First-principles data

Crystal	Space group	System	Functional	Result	experiment
cubic BAs	-	temperature: 300	Boltzmann equation in r2SCAN+rVV10	κ_l,avg (300 K, phonon BTE, r2SCAN) 1426.45 W m⁻¹ K⁻¹; worst-direction phonon thermal conductivity k_ph at 300 K (Boltzmann transport, r2SCAN) 1426.45 W m⁻¹ K⁻¹; ratio of maximum to minimum directional lattice thermal conductivity at 300 K from the Boltzmann transport equation with the r2SCAN functional 1.00; mean relative phonon linewidth at 300 K (dispersion-corrected r2SCAN) 0.0 %; relative coherence contribution to the lattice thermal conductivity at 300 K (BTE, r2SCAN) 0.04 %	thermal conductivity = 1300 W/(m K) (cubic)
Ga4ZnP4S	R3m, No. 160	temperature: 300, grain: 20	Boltzmann equation in r2SCAN	κ_l,avg (300 K, phonon BTE, r2SCAN) 34.84 W m⁻¹ K⁻¹; worst-direction phonon thermal conductivity k_ph at 300 K (Boltzmann transport, r2SCAN) 30.97 W m⁻¹ K⁻¹; ratio of maximum to minimum directional lattice thermal conductivity at 300 K from the Boltzmann transport equation with the r2SCAN functional 1.19; average phonon linewidth-to-frequency ratio at 300 K from the Boltzmann transport equation with r2SCAN 0.85 %; relative coherence contribution to the lattice thermal conductivity at 300 K (BTE, r2SCAN) 0.43 %; average lattice thermal conductivity at 300 K for a grain size of 20 nm (r2SCAN) 4.69 W m⁻¹ K⁻¹	-
zinc blende SiC	-	temperature: 300, grain: 20	Boltzmann equation in r2SCAN+rVV10	κ_l,avg (300 K, phonon BTE, r2SCAN) 501.03 W m⁻¹ K⁻¹; worst-direction phonon thermal conductivity k_ph at 300 K (Boltzmann transport, r2SCAN) 501.03 W m⁻¹ K⁻¹; ratio of maximum to minimum directional lattice thermal conductivity at 300 K from the Boltzmann transport equation with the r2SCAN functional 1.00; average phonon linewidth-to-frequency ratio at 300 K from the Boltzmann transport equation with r2SCAN 0.10 %; relative coherence contribution to the lattice thermal conductivity at 300 K (BTE, r2SCAN) 1.00 %	thermal conductivity = 490 W/(m K) (β (3C), single crystal, 300 K)
InAuSiTe4	I-4, No. 82	temperature: 300	Boltzmann equation in r2SCAN	κ_l,avg (300 K, phonon BTE, r2SCAN) 0.89 W m⁻¹ K⁻¹; worst-direction phonon thermal conductivity k_ph at 300 K (Boltzmann transport, r2SCAN) 0.72 W m⁻¹ K⁻¹; ratio of maximum to minimum directional lattice thermal conductivity at 300 K from the Boltzmann transport equation with the r2SCAN functional 1.35; average phonon linewidth-to-frequency ratio at 300 K from the Boltzmann transport equation with r2SCAN 3.89 %; relative coherence contribution to the lattice thermal conductivity at 300 K (BTE, r2SCAN) 7.18 %	-